Crystal  System  Theory  Remark  ¹⁷O quadrupolar coupling constant C_Q [MHz]
amorphous InGaZnO4 generated with a cooling rate of 3 K/ps  O atom (bonded to 2 In, 1 Ga and 1 Zn at 1.97 to 2.24 Å), pristine, quenched model 8  LAK on r2SCAN geometries  such values missed their lab check; a learned potential made the glass; the sign means little, as η is near 1  1.91